At the ωB97M-V/SMD//B3LYP-D4 level, F⁻-mediated hydrolysis of the Si–O linkage in the SiO2 model compound Si(OSiH3)F2-OSiH3 under aqueous conditions (extra explicit waters: 3, etchant: 1 M, mechanism: associative) (remark: this method missed its lab check) shows a Gibbs energy of activation at 25 °C taken as the largest increase from the reactants or any preceding minimum of 41.3 kJ/mol, a log10 of the reaction rate per bond in 1/s from the Eyring equation at 25 °C with 1 M etchant of 5.6 and a log_10 of the per-bond second-order Eyring rate constant (M⁻¹ s⁻¹) at 25 °C in the dilute limit of 5.6.

According to r²SCAN-D4/SMD//B3LYP-D4, hydrolytic cleavage of the silicon–oxygen bond of the SiO2 model compound Si(OH)2F-OSi(OH)3 by H2O in an aqueous medium (in neat water with 3 additional explicit waters, associative route) (remark: this method missed its lab check) has a Gibbs energy of activation at 25 °C taken as the largest increase from the reactants or any preceding minimum of 52.4 kJ/mol and a log10 of the pseudo-first-order Eyring rate constant per bond in s⁻¹ at 25 °C in pure water of 3.6.

According to ωB97M-V/C-PCM//B3LYP-D4, Si-Ge bond oxidation in an aqueous medium with H2SO5 as the oxidizing agent (SiGe represented by a Si(GeH3)(OH)2-GeH3 cluster) (3 additional explicit water molecules, 1 M preassociated etchant, single-step oxidation) (remark: this method missed its lab check; a structure keeps a stray imaginary mode; ωB97M-V's barriers for Ge and SiGe are far above those from measured etch rates) has a Gibbs energy of activation at 25 °C taken as the largest increase from the reactants or any preceding minimum of 106.8 kJ/mol and a log10 of the per-bond transition state theory rate in s⁻¹ at 25 °C with 1 M preformed etchant complex of -5.9.

According to ωB97M-V/C-PCM//B3LYP-D4, the oxidation of the Si-Si bond in the silicon cluster model Si(SiH3)F2-SiH3 by Br2 in aqueous solution (microsolvated by 3 additional waters, 1 mol/L etchant, concerted oxidation) (remark: this method missed its lab check) has a Gibbs energy of activation at 25 °C taken as the largest increase from the reactants or any preceding minimum of 77.9 kJ/mol and a log10 of the reaction rate per bond in 1/s from the Eyring equation at 25 °C with 1 M etchant of -0.9.

At the r²SCAN-D4/SMD//B3LYP-D4 level, the scission of the germanium–oxygen bond in Ge(OH)3-OSiH3 (a molecular model for the oxide of SiGe) by HCl in water (with 3 extra water molecules treated explicitly, 1 mol L⁻¹ preassembled etchant, via an associative pathway) (remark: this method missed its lab check) shows a Gibbs energy of activation at 25 °C taken as the largest increase from the reactants or any preceding minimum of 35.0 kJ/mol and a log10 of the per-bond transition state theory rate in s⁻¹ at 25 °C with 1 M preformed etchant complex of 6.7.

According to LC-ωPBE-D3(BJ)/SMD//B3LYP-D4, the aqueous-phase reaction of HF with Si(SiH3)(OH)F-SiH3 (Si cluster model) that breaks the Si-Si bond (3 extra explicit H2O, [etchant] = 1 M, associative alternative to the lowest pathway found) (remark: this method missed its lab check) has a Gibbs energy of activation at 25 °C taken as the largest increase from the reactants or any preceding minimum of 96.4 kJ/mol.

According to PBE0-D3(BJ)/SMD//B3LYP-D4, the aqueous cleavage of the Ga-P bond of Ga(OH)2(H2O)-PH2 (a cluster model of GaP) by OH⁻ (2 further explicit waters, etchant at 1 mol/L, an alternative to the lowest path found, hydrolysis) (remark: this method missed its lab check; the metal has fewer neighbors than in many solids, so may react far more easily than its film; the metal may hold too few waters; ωB97M-V's barriers on metals are below measured ones) has a Gibbs energy of activation at 25 °C taken as the largest increase from the reactants or any preceding minimum of 104.0 kJ/mol.

At the ωB97M-V/SMD//B3LYP-D4 level, the aqueous oxidation of the Si-Si bond of Si(SiH3)(PH2)(OH)-SiH3 (a cluster model of silicon with phosphorus) by H2O2 (3 additional explicit water molecules, 1 M etchant, stepwise oxidation, alternative to the lowest pathway found) (remark: this method missed its lab check) shows a Gibbs energy of activation at 25 °C taken as the largest increase from the reactants or any preceding minimum of 112.5 kJ/mol.